{"compound": "InGaO3", "space_group": "R3c", "system": "neutral Ga vacancy defect (Vac_Ga), relative to the pure elements, supercell of 40 atoms", "method": "LDA", "remark": "doubtful: it includes the strain energy of another functional's geometry", "E_f [eV]": 9.21}
{"compound": "BaCl2", "space_group": "P-62m", "system": "(10-10) surface, 13.9 Å film", "method": "PBEsol", "mean nearest-neighbour distance [Å]": 3.044, "z_max − z_min of the slab's atomic positions [Å]": 12.51, "shortest nearest-neighbor distance [Å]": 2.940}
{"compound": "H4MnO2BrCl", "space_group": "Cm", "method": "RPBE", "remark": "doubtful", "directionally averaged hole effective mass (harmonic mean) [m0]": 1.849}
{"compound": "GaAlInN3", "space_group": "P3m1", "system": "neutral Al-on-Ga antisite, 24-atom cell, from the pure elements", "method": "optB88-vdW", "remark": "doubtful: it includes the strain energy of another functional's geometry", "E_f [eV]": -2.63}
{"compound": "B11 TiAg(100)", "system": "5.7 Å slab", "method": "r2SCAN", "electronic density of states near the Fermi level (within about 0.2 eV) [states/eV per atom]": 0.990}
{"compound": "GaBP2(11-20)", "space_group": "R3m", "system": "7.0 Å slab", "method": "PBE", "calculated minimum direct energy gap [eV]": 1.064}
{"compound": "face-centered cubic Pd", "method": "LDA+SOC", "electronic density of states near the Fermi level (within about 0.2 eV) [states/eV per atom]": 2.053, "avg. Fermi velocity v_F [10⁵ m/s]": 2.952}
{"compound": "ordered Sn0.5Ge0.5Se2", "space_group": "P2/m", "method": "PBE", "calculated energy band gap [eV]": 0.00}
{"compound": "KAg3Se2", "space_group": "C2/m", "system": "(100) surface, 15.1 Å film", "method": "PBE", "remark": "doubtful: the gap is so narrow that the bands may be crossed or inverted", "calculated minimum direct energy gap [eV]": 0.133}
{"compound": "AlBN2", "space_group": "P3m1", "system": "neutral N vacancy defect (Vac_N) (next to 1 B), relative to the pure elements, supercell of 36 atoms", "method": "PBEsol", "remark": "doubtful", "E_f [eV]": 4.60}
{"compound": "In3Ga3PAs5", "space_group": "R3", "system": "Cd substituting for In (Cd_In) (site 3 of 3), 1-in-12 replacement", "method": "PBE", "remark": "doubtful: it includes the strain energy of another functional's geometry", "substitution energy E_sub [eV]": 0.74}
{"compound": "Cs2Tl2BrCl5", "space_group": "I4mm", "method": "HSE06", "calculated energy band gap [eV]": 1.32}